We ran r2SCAN-D4//ωB97X-D3(BJ) on the gas-phase ion-pair formation e⁻ + AlH2Et → AlH2⁻ + C2H5⁺ + e⁻ (remark: not checked against measurements) and found that its thermodynamic threshold energy at 0 K is 10.29 eV.
When gaseous PtOCl (name: chlorooxoplatinum) is calculated with ωB97M-V//ωB97X-D3(BJ) (remark: a ground state's spin is unsure; spin-contaminated), the electronic energy difference E(quartet) − E(doublet) is -0.03 eV.
We ran ωB97X-D3(BJ) on gaseous AlCpH2⁺ (doublet, cation of: (cyclopentadienyl)dihydridoaluminium) and found that its center-to-ligand d_min(Al–C) is 2.304 angstrom, its longest Al–C distance from the central atom to a ligand is 2.341 angstrom, its aluminum–hydrogen distance (centre to ligand) is 1.574 angstrom, its θ(Cp-Al-H) is 115 ° and its H–Al–H interatomic angle is 130 °.
When the reaction HfCp(OMe)3 → Hf(C5H5)(OMe)2* + OMe* (HfCp(OMe)3 = (cyclopentadienyl)trimethoxohafnium) on model of the native oxide film on cobalt, wurtzite CoO(0001) with bridging OH at a surface density of 5.7 nm⁻² (1.40 nm² supercell) is calculated with HSE06-D3(BJ)//r2SCAN+rVV10 (remark: r2SCAN+rVV10 missed its lab check on barriers; other bonds change too; the saddle may be that of another motion), the ΔE‡ relative to the separated reactants is -1.65 eV.
When substitutional V at the W site in freestanding monolayer 2H-WS2 under 4% biaxial tensile strain is calculated with dielectric-dependent range-separated hybrid r2SCAN (remark: such values missed their lab check), the (0/-1) thermodynamic transition level above the valence band edge is 0.94 eV, the (0/-1) thermodynamic transition level below the conduction band edge is 0.96 eV and the CTL (0/-1) w.r.t. vacuum is -5.22 eV.
When the Si_3≡Si• defect near the interface of SiO2 on Si-strained Si0.75Ge0.25(001) (0.8 Å into the Si0.75Ge0.25 from interface 2, total charge 0, reaction: Si• + H2O → Si-OH + H) is calculated with r2SCAN + harmonic transition-state theory (remark: one path at one site in one model; the bonds that change differ from those named; the released atom ends up bonded, not free; only H's modes are counted; no tunnelling; not checked against measurements), the ratio of reverse rate constants for H and D, k_r(H)/k_r(D), at 125 °C is 2.1 and the ratio of reverse rate constants for H and D, k_r(H)/k_r(D), at 400 °C is 1.7.
We ran r2SCAN with semicore states on a Ga atom (bonded to 4 O at 1.80 to 1.89 Å) in reduced-density amorphous InGaZnO4 (ρ = 5.24 g cm⁻³) (melt-quench model no. 6, without defects) (remark: such values missed their lab check; a learned potential made the glass; the sign means little, as η is near 1) and found that its C_Q(⁷¹Ga) is 16.1 MHz.
When a free-standing (101) slab of polar orthorhombic (Pca21) HfO2 with 8 cation layers (polar along c, peroxide formed by adding 1 O to each face of the 36 Å² cell) is calculated with r2SCAN+rVV10 (remark: the same calculation in HSE06 missed its lab check; it may have no barrier to the lower form; only metastable; the k-mesh can miss a band edge), the bulk-based ionization potential (IP) of the positive polar face is 6.89 eV and the ionization energy from the bulk VBM at the negative polar surface is 9.04 eV.